PBEsol (partly with r²SCAN force constants) + T-matrix and Boltzmann transport run on GaSb, magnesium interstitial, charge +2, no free-carrier scattering (remark: the same calculation in r2SCAN missed its lab check on dopants that give free carriers; the defect's scattering is probably a little low; the host's gap nearly or wholly closes in this functional) finished: concentration of defects at which the phonon thermal conductivity at 300 K falls by 10% = 3.3e+19 per cm³, concentration of defects at which the phonon thermal conductivity at 300 K falls by 50% = 6.1e+20 per cm³
r²SCAN + T-matrix and Boltzmann transport run on GaN, lead dopant on a gallium site, charge -1, no free-carrier scattering, averaged over directions (remark: this method missed its lab check on dopants that give free carriers; the defect's scattering is probably a little low) finished: concentration of defects at which the phonon thermal conductivity at 300 K falls by 10% = 1.5e+18 per cm³, concentration of defects at which the phonon thermal conductivity at 300 K falls by 50% = 3.4e+19 per cm³
HSE06 (partly with r²SCAN force constants) + T-matrix and Boltzmann transport run on monoclinic HfO2 (P2_1/c), arsenic dopant on an oxygen site, threefold O site, charge +5, As relaxed off the site, like an interstitial beside a vacancy, no free-carrier scattering, averaged over directions (remark: the same calculation in r2SCAN missed its lab check on dopants that give free carriers; the defect's scattering is probably a little low; the host's anharmonic force constants fit less well than usual) finished: concentration of defects at which the phonon thermal conductivity at 300 K falls by 10% = 1.5e+19 per cm³, concentration of defects at which the phonon thermal conductivity at 300 K falls by 50% = 2.4e+20 per cm³
HSE06 (partly with r²SCAN force constants) + T-matrix and Boltzmann transport run on zinc-blende BP, lanthanum dopant on a boron site, charge +1, 1 unpaired electron, La relaxed off the site, no free-carrier scattering (remark: the same calculation in r2SCAN missed its lab check on dopants that give free carriers; leaves out scattering by the defect's spin or reorientation; rough, as its electronic state depends on the k-points) finished: concentration of defects at which the phonon thermal conductivity at 300 K falls by 10% = 8.2e+17 per cm³, concentration of defects at which the phonon thermal conductivity at 300 K falls by 50% = 1.3e+19 per cm³
HSE06 (partly with r²SCAN force constants) + T-matrix and Boltzmann transport run on GaP, chlorine dopant on a phosphorus site, neutral, Cl relaxed off the site (remark: the same calculation in r2SCAN missed its lab check; rough, as an atom is too loosely held to be harmonic) finished: concentration of defects at which the phonon thermal conductivity at 300 K falls by 10% = 5.3e+17 per cm³, concentration of defects at which the phonon thermal conductivity at 300 K falls by 50% = 1e+19 per cm³
PBEsol (partly with r²SCAN force constants) + T-matrix and Boltzmann transport run on AlN, gold dopant on an aluminum site, neutral, 2 unpaired electrons, averaged over directions (remark: the same calculation in r2SCAN missed its lab check; leaves out scattering by the defect's spin or reorientation; rough, as its electronic state depends on the k-points; sensitive to a small gap between the defect's levels) finished: concentration of defects at which the phonon thermal conductivity at 300 K falls by 10% = 1.4e+18 per cm³, concentration of defects at which the phonon thermal conductivity at 300 K falls by 50% = 2.5e+19 per cm³
r²SCAN + T-matrix and Boltzmann transport run on rhombohedral GaInO4Zn (R3m), rhenium dopant on an indium site, ordered model, charge +1, 3 unpaired electrons, no free-carrier scattering, averaged over directions (remark: this method missed its lab check on dopants that give free carriers; the defect's scattering is probably a little low; leaves out scattering by the defect's spin or reorientation; the real, disordered material conducts heat much less well) finished: concentration of defects at which the phonon thermal conductivity at 300 K falls by 10% = 1.6e+20 per cm³
PBEsol (partly with r²SCAN force constants) + T-matrix and Boltzmann transport run on MgO (Fm-3m), Re on Mg's site, charge -1, no free-carrier scattering (remark: the same calculation in r2SCAN missed its lab check on dopants that give free carriers; the defect's scattering is probably a little low) finished: concentration of defects at which the phonon thermal conductivity at 300 K falls by 10% = 1.1e+19 per cm³, concentration of defects at which the phonon thermal conductivity at 300 K falls by 50% = 1.7e+20 per cm³
PBEsol (partly with r²SCAN force constants) + T-matrix and Boltzmann transport run on alpha-Al2O3, phosphorus interstitial, charge -1, no free-carrier scattering, averaged over directions (remark: the same calculation in r2SCAN missed its lab check on dopants that give free carriers; the defect's scattering is probably a little low) finished: concentration of defects at which the phonon thermal conductivity at 300 K falls by 10% = 1.5e+19 per cm³, concentration of defects at which the phonon thermal conductivity at 300 K falls by 50% = 2.2e+20 per cm³
HSE06 (partly with r²SCAN force constants) + T-matrix and Boltzmann transport run on β-Ga2O3 (C2/m), vanadium dopant on a gallium site, octahedral Ga site, charge +2, no free-carrier scattering, averaged over directions (remark: the same calculation in r2SCAN missed its lab check on dopants that give free carriers; the defect's scattering is probably a little low; the change in the bonds probably reaches beyond the atoms calculated) finished: concentration of defects at which the phonon thermal conductivity at 300 K falls by 10% = 3.7e+19 per cm³, concentration of defects at which the phonon thermal conductivity at 300 K falls by 50% = 6.5e+20 per cm³
r²SCAN + T-matrix and Boltzmann transport run on 4H-CSi (P6_3mc), arsenic interstitial, 4H polytype, charge +5, no free-carrier scattering, averaged over directions (remark: this method missed its lab check on dopants that give free carriers; the defect's scattering is probably a little low) finished: concentration of defects at which the phonon thermal conductivity at 300 K falls by 10% = 3.1e+18 per cm³, concentration of defects at which the phonon thermal conductivity at 300 K falls by 50% = 4.9e+19 per cm³
PBEsol (partly with r²SCAN force constants) + T-matrix and Boltzmann transport run on SeZn, Zn vacancy, charge -2, no free-carrier scattering (remark: the same calculation in r2SCAN missed its lab check on dopants that give free carriers; the defect's scattering is probably a little low; a lower structure may have been missed; this charge state may not be the stable one) finished: concentration of defects at which the phonon thermal conductivity at 300 K falls by 10% = 1.1e+19 per cm³, concentration of defects at which the phonon thermal conductivity at 300 K falls by 50% = 1.8e+20 per cm³